Computed values

r2SCAN run on LiScTe2 (P-3m1), (10-11) surface finished: surface energy = 0.4 J/m2
a fit to the RPA's screening (on r2SCAN's bands) run on Be3BN3 (P63/mmc) finished: inverse range of the screening = 1.45 Å⁻¹
r2SCAN run on NaPaO3 (R-3) finished: formation energy = -3.2 eV/atom
r2SCAN run on LuCo2B2 (I4/mmm) finished: bulk modulus = 153 GPa